At the r2SCAN level, NaSr2Fe2N3 (C2/c) (under uniaxial strain of -4.5% in the [100] direction) shows a mean electron effective mass of 1.52 m_e. At the r2SCAN level, RuCo3Si8 (Cmmm) shows a formation energy of -0.36 eV/atom. According to PBEsol, Ba2PdCu3Ga4 (P-4m2) has an elastic constant C33 of 72.36 GPa, an elastic constant C44 of 13.30 GPa, a Poisson's ratio (Hill average) of 0.388, a longitudinal speed of sound in a polycrystal of 3.357 km/s, a transverse speed of sound in a polycrystal of 1.437 km/s and an elastic Debye temperature of 178.2 K. According to vdW-DF, TiSn2S6 (P-31m) has a formation energy of -0.85 eV/atom. At the N12 level, MgTiRh4Zn2 (P4/mmm) (P4/mmm atomic arrangement with 67% mixed pairs) shows a density of states within about 0.4 eV of the Fermi level of 0.429 states/eV per atom. At the r2SCAN level, GaAl4BP6 (Cm) (under uniaxial strain of +1% in the [010] direction) shows a longest distance from P to its first shell of neighbours of 2.429 Å and a mean transverse strain of -0.207 %. According to HSE12s, CsNaBr2 (P4/nmm) (at the lattice parameters of CsAgBr2) has a theoretical smallest direct gap of 5.471 eV. At the PBEsol level, BeNi2Si (P4/mmm) shows a theoretical band gap of 0.00 eV.